bare non-crystalline InGaZnO₄, recoil ejection of Ga from the surface, Ga sitting 1.28 Å below the top atom, 4-fold coordinated to substrate O, kicked straight out along the normal, lateral cell area 1.16 nm², 0 K
functional: r2SCAN molecular dynamics
remark: not checked against measurements; a learned potential made the glass
residual outward Ek of escaped Ga (est., E_recoil = 14.85 eV): 0.31 eV
residual outward Ek of escaped Ga (est., E_recoil = 17.04 eV): 3.17 eV